DFT results

Task: estimate the SevenNet-l3i5 (machine-learned potential) result for sodium substituting for tin in LiNbO3-type ZnSnO3 (R3c) (1 out of 8).
Answer: substitution energy E_sub 5.14 eV

Task: estimate the LDA result for Ga substituting for Al (site 3 of 3) in Sc6InAl5 (C2/m) (1 in 10) (remark: doubtful: it includes the strain energy of another functional's geometry).
Answer: substitution energy E_sub -0.32 eV

Q: What does vdW-DF-cx give for phosphorus substituting for selenium (site 2 of 2) in In4S3Se3 (C2) (1 out of 9) (remark: doubtful: it includes the strain energy of another functional's geometry)?
A: The substitution energy E_sub is 1.92 eV.

Task: estimate the LDA result for P substituting for N (next to 2 Ge and 2 Si) in SnGe2Si3N8 (Imm2) (1 in 16) (remark: doubtful: it includes the strain energy of another functional's geometry).
Answer: substitution energy E_sub 3.93 eV

Task: estimate the r2SCAN result for antimony substituting for arsenic (site 3 of 4) in In2Al5P3As4 (R3m) (1 out of 12).
Answer: substitution energy E_sub 0.80 eV

Task: estimate the PET-MAD-S 1.6 (machine-learned potential) result for tantalum substituting for molybdenum in Ti6MoFe (I4/mmm) (1 out of 4).
Answer: substitution energy E_sub 1.14 eV

Q: What does SevenNet-0 (machine-learned potential) give for oxygen substituting for fluorine (next to 1 Al) in weberite (Na2MgAlF7) (1 out of 28)?
A: The substitution energy E_sub is 4.00 eV.

Task: estimate the r2SCAN result for carbon substituting for boron in Rb2B2Se7 (P-1) (1 out of 8).
Answer: substitution energy E_sub 3.58 eV

Task: estimate the SevenNet-l3i5 (machine-learned potential) result for aluminum substituting for magnesium in MgZn2O3 (C2221) (1 out of 8).
Answer: substitution energy E_sub -0.91 eV

Task: estimate the HSE06 result for lanthanum substituting for hafnium (6-fold site) in Ca4Hf4O11 (Pm) (1 out of 8) (remark: doubtful: two programs disagree under PBEsol).
Answer: substitution energy E_sub 1.04 eV

Task: estimate the PET-OMat-S (machine-learned potential) result for tin substituting for titanium (site 2 of 2) in D024 TiPt3 (P63/mmc) (1 out of 8).
Answer: substitution energy E_sub 2.00 eV

Q: What does r2SCAN+SOC give for zinc substituting for copper in AgCu2O4 (C2/c) (1 out of 8) (remark: doubtful: it includes the strain energy of another functional's geometry)?
A: The substitution energy E_sub is -0.66 eV.